* Ca7NbSi2N9 (space group P2_1/m): DFT-r2SCAN conduction-band density-of-states effective mass 0.93 m0, conduction-band effective DOS at 300 K 2.2e+19 cm^-3, gap to the next-higher conduction band 0.44 eV, effective hole mass 1.3 m0, m_h* (DOS) 2.8 m0, effective valence band density of states (300 K) 1.2e+20 cm^-3
* La2Au2Ge3 (space group Cmcm): DFT-r2SCAN mean interband ε″ (800–2500 nm) 31
* Zr2Ni4Al3 (space group Cmce): DFT-r2SCAN hyperbolic bandwidth 0.00 eV, mean interband ε″ (800–2500 nm) 44
* CoV3Sb2(PO4)6 (space group P1): DFT-HSE06 largest unsigned sphere-projected magnetic moment among cobalt sites 2.57 Bohr magnetons, largest unsigned sphere-projected magnetic moment among vanadium sites 1.54 Bohr magnetons
* TaMoCo (space group Ima2): DFT-r2SCAN total magnetic moment per atom 0.00 Bohr magnetons per atom
* HfZr3Ni2 (space group P4mm): DFT-r2SCAN plasma energy ħω_p 3.65 eV, root-mean-square Fermi velocity 3.57 ×10⁵ m/s, ρ_0 × λ 14.8 ×10⁻¹⁶ Ω m², smallest intraband plasma frequency 3.60 eV, largest principal plasma frequency 3.74 eV, ρ_0λ along the best axis 14.2 ×10⁻¹⁶ Ω m²
* LiCdPuO5 (space group C2/c): DFT-HSE06 calculated minimum direct band gap 2.81 eV
* TiNb6Rh2 (space group C2/m): DFT-r2SCAN second-order elastic constant C44 61.9 GPa, second-order elastic constant C55 76.9 GPa, second-order elastic constant C66 56.3 GPa, second-order elastic constant C15 14.0 GPa, second-order elastic constant C25 4.8 GPa, second-order elastic constant C35 -5.3 GPa
* YSc2Cu2Ga2 (space group R-3m): DFT-r2SCAN absorption cross section per particle volume (C_abs/V) for a small sphere immersed in water, 400 to 700 nm 19 μm²/μm³, absorption cross section per particle volume (C_abs/V) for a small sphere immersed in water, 700 to 1350 nm 4.6 μm²/μm³
* ScRh4Sn6 (space group I-42m): DFT-r2SCAN density of states at the Fermi level with spin-orbit coupling 0.47 per eV per atom
* TiV(PO4)3 (space group R3c): DFT-r2SCAN hole effective mass in the ab plane 5.7 m0, c-axis hole mass m_h,c 5.2 m0
* C18H11N3O2 (space group P1): r2SCAN+rVV10 average atomic basin volume of carbon from Bader analysis 10.3 Å^3, average atomic basin volume of hydrogen from Bader analysis 6.2 Å^3, average atomic basin volume of oxygen from Bader analysis 17.1 Å^3, average atomic basin volume of nitrogen from Bader analysis 16.7 Å^3
* palmierite-type barium orthovanadate: DFT-r2SCAN bulk/shear modulus ratio 2.26, longitudinal wave velocity 4.94 km/s, v_t 2.61 km/s, average speed of sound 2.92 km/s, Debye characteristic temperature 345 K, minimum phonon thermal conductivity 0.89 W m-1 K-1
* Ta6VOs (space group I4/mmm): DFT-r2SCAN reflectance (λ = 450 nm) 52 %, reflectance (λ = 550 nm) 53 %, reflectance (λ = 633 nm) 55 %, reflectance (λ = 650 nm) 56 %
* BaPdGa3 (space group I4mm): DFT-r2SCAN E_f -0.60 eV per atom
* Y2Cu3InGa4 (space group P-4m2): DFT-r2SCAN atomic volume 17.9 A^3/atom